crystal, symmetry, system, experimental value, theory, remark, surface energy [J m-2]
cubic SnGaPd(110) surface, F-43m, -, -, DFT-PBEsol, -, 0.90
monoclinic ZnCs4Se3(100) surface, P2_1/m, -, -, r2SCAN+rVV10, -, 0.24
Sb8Te, P-3m1, (01-11) surface, -, r2SCAN+D4, -, 0.39
Nb5MoTe4, Cmmm, (010) surface, -, r2SCAN+rVV10, -, 0.25
Ag4CdAl3, P3m1, (10-11) surface, -, DFT-PBEsol, -, 0.93
orthorhombic Sc2B3C(211) surface, Pmma, -, -, DFT-r2SCAN, -, 2.36
tetragonal Ni12P5(112) surface, -, non-spin-polarized, -, DFT-r2SCAN, -, 1.51
orthorhombic PtNiV(111) surface, Cmcm, -, -, DFT-r2SCAN, -, 2.32
monoclinic Au15GdSe16(101) surface, P2/m, -, -, r2SCAN+rVV10, may be polar, 0.56
monoclinic ReW7Ba16O39N(001) surface, Cm, -, -, DFT-r2SCAN, -, 0.52
triclinic Ga2Be7Cd31S40(101) surface, P1, -, -, DFT-r2SCAN, -, 0.60
monoclinic Ti2AlGaCs2O8(100) surface, P2_1, -, -, DFT-r2SCAN, may be polar, 1.29
ScHf3O6, Cmm2, (201) surface, -, DFT-r2SCAN, -, 1.45
triclinic Pd2Ni13(11-1) surface, P-1, -, -, DFT-r2SCAN, -, 2.13
orthorhombic Na2CsAs(011) surface, Pmmn, -, -, r2SCAN+rVV10, -, 0.29
MnCoGe, Pnma, (210) surface, -, DFT-r2SCAN, -, 1.63
Na, P42/mnm, (221) surface, Na (Im-3m): mean surface energy 0.28 J/m², DFT-r2SCAN, -, 0.24
trigonal Cr6Al4Zn2Te15(0001) surface, P31m, -, -, r2SCAN+rVV10, -, 0.12
trigonal GaCo3Sc2(11-20) surface, P-3m1, -, -, DFT-r2SCAN, -, 1.78
cubic SnInPd(331) surface, F-43m, -, -, DFT-r2SCAN, -, 0.81
triclinic Hf15BaO31(-112) surface, P1, -, -, DFT-r2SCAN, -, 1.30
trigonal HfZnN2(01-13) surface, P3m1, -, -, DFT-r2SCAN, may be polar, 1.79
orthorhombic Ta3HfSi2(001) surface, Cmmm, -, -, DFT-r2SCAN, -, 2.79
rhombohedral BiIn2Te(10-14) surface, R-3m, -, -, r2SCAN+rVV10, -, 0.39
monoclinic TiHf8ScN12(001) surface, Cm, -, -, DFT-r2SCAN, -, 1.69
monoclinic Zn2La4CsGeAsO5(001) surface, P2_1/m, -, -, DFT-r2SCAN, -, 0.37
rhombohedral AlRu7Ti6(40-41) surface, R-3, -, -, DFT-r2SCAN, -, 3.05
cubic PtFe3(210) surface, Pm-3n, -, -, r2SCAN+rVV10, -, 2.56
orthorhombic Sr20Ge11(211) surface, Amm2, -, -, DFT-r2SCAN, -, 0.62
L21 AlCuAu2(331) surface, -, -, -, DFT-PBEsol, -, 1.26
rhombohedral YLiO2(01-12) surface, R-3m, -, -, DFT-r2SCAN, -, 0.76
monoclinic SnLa3CsTe3(101) surface, P2_1/m, -, -, DFT-r2SCAN, -, 0.39